First-principles data

Ca3S8Sr3Ti [No. 166]
functional: r2SCAN+rVV10 shifted to the HSE06 gap
calculated absorption onset relative to the band gap: 0.03 eV
photon energy at which the direct absorption coefficient reaches 10 μm⁻¹: 2.84 eV
absorption coefficient at 589 nm from direct transitions: 0.00 per μm
photovoltaic efficiency limit of a 0.5 μm film from direct optical transitions: 10.8 %

CuO7P2Zn [No. 2]
functional: r2SCAN meta-GGA
effective mass of holes in the [1−11] direction: 8.8 m₀
hole mass along an axis tilted 16° from [110]: 48 m₀

Ba2Bi4Sn3 [No. 2]
functional: r2SCAN+rVV10
remark: metallic, and in good metals electrons carry most of the heat
Pugh's ratio B/G: 3.36
vl: 2.55 km s⁻¹
transverse sound velocity: 1.18 km s⁻¹
average sound velocity: 1.33 km s⁻¹
Debye temperature (ΘD): 120 K
κ_min: 0.25 W m-1 K-1

Au3InMn [No. 11]
functional: r2SCAN meta-GGA
unsigned quadrupole coupling constant (QCC) of In: 20.1 MHz
highest NQR transition frequency for In: 3.32 MHz

Ca2Cs3H7 [No. 139]
functional: r2SCAN shifted to the HSE06 gap
photon energy at which the direct absorption coefficient reaches 1 μm⁻¹: 4.10 eV
calculated absorption onset relative to the band gap: 0.00 eV
photon energy at which the direct absorption coefficient reaches 10 μm⁻¹: 4.75 eV
absorption coefficient at 589 nm from direct transitions: 0.00 per μm
photovoltaic efficiency limit of a 0.5 μm film from direct optical transitions: 0.0 %

La4Ag3Si [P4/mmm]
functional: r2SCAN meta-GGA
CIE L*: 77
color coordinate a*: -4
b*: 5
CIELAB chroma C*: 7

AgSn6Sr2 [No. 38]
functional: r2SCAN meta-GGA
average atomic basin volume of strontium from Bader analysis: 20.7 Å³
average atomic basin volume of silver from Bader analysis: 24.6 Å³
average atomic basin volume of tin from Bader analysis: 33.2 Å³

lithium tetrachlorogallate (LiGaCl4) [No. 14]
functional: r2SCAN meta-GGA
stiffness coefficient c11: 31.7 GPa
stiffness coefficient c12: 5.5 GPa
stiffness coefficient c13: 7.7 GPa
stiffness coefficient c22: 11.7 GPa
stiffness coefficient c23: 4.8 GPa
stiffness coefficient c33: 20.3 GPa

CInTi6 [No. 148]
functional: r2SCAN meta-GGA
worst-axis resistivity scaling figure of merit ρ0 × λ: 28.3 ×10⁻¹⁶ Ω m²
transport spin polarization: 18 %

UOs3B2 [P6/mmm]
functional: r2SCAN meta-GGA
maximum integrated spin magnetization within an atomic sphere: 1.49 μ_B

MnSbTe4 [No. 12]
functional: r2SCAN+rVV10
unsigned quadrupole coupling constant (QCC) of Sb: 50.1 MHz
highest NQR transition frequency for Sb: 14.0 MHz

FeRu3Sc4 [No. 139]
functional: r2SCAN meta-GGA
volume: 16.5 Å^3/atom